Calculated properties

TaNbPd6 in P-6m2, +1% biaxial strain in the (11-20) plane / HSE06 / theoretical band gap Eg: 0.00 eV
Pb5Sn2Te7 in Immm / PBEsol / theoretical band gap Eg: 0.32 eV